DFT results

compound & space group & case & theory & thermopower at room temperature for a doping level of 1e+18 cm⁻³ [μV K⁻¹] & thermopower at room temperature for a doping level of 1e+19 cm⁻³ [μV K⁻¹] & thermopower at room temperature for a doping level of 1e+20 cm⁻³ [μV K⁻¹] & thermopower at room temperature for a doping level of 1e+21 cm⁻³ [μV K⁻¹] \\
\hline
ZnGeAs2 & P-4m2 & holes & HSE06+SOC & 138 & 198 & 93 & 35 \\